Simulation summary

Crystal & Symmetry & Theory & Remark & Formation energy per atom [eV per atom] \\
\hline
HfSn₃Se₂S₆ & C2/m, no. 12 & PBEsol & doubtful: it includes the strain energy of another functional's geometry & -0.65 \\